At the HSE06 hybrid DFT level, interstitial Rh in wurtzite GaN (P63mc) (charge +1, spin 1, about C3v symmetry, nucleus: Ga with 4 N at 1.92 to 2.02 Å and 1 Rh at 2.60 Å, 2.6 Å from the atom with the most spin, mean of 3 alike) shows a ⁶⁹Ga quadrupole coupling constant of -18.3 MHz, an EFG asymmetry parameter η of 0.66, an integrated spin magnetization in the atom's Voronoi volume of -0.004 electrons, a Ns↑ − Ns↓ in the atom's PAW sphere of -0.001 electrons and a PAW-sphere p spin population of the atom of -0.001 electrons.